First-principles data

L12 HfPt3 (space group Pm-3m)
functional: DFT-PBEsol
calculated band gap: 0.00 eV

ZnAl2SeTe3 (space group P1), -0.75% uniaxial strain along [001]
functional: DFT-PBEsol
volume: 28.2 Å³/atom

monoclinic NaSe (sodium diselenide) (space group C2/m)
functional: B1WC
calculated smallest direct gap: 1.790 eV

tetragonal CoPt (space group P4/nmm)
functional: DFT (LDA)
density of states within about 0.2 eV of the Fermi level: 1.069 states/eV per atom
mean Fermi velocity: 3.681 10⁵ m/s
spin polarisation near the Fermi level: -27.50 %
largest spin moment on one atom: 1.689 μB
experiment: CoPt (CuAuI type, P4/mmm): ordered moment = 1.6 μB (for Co, ordered)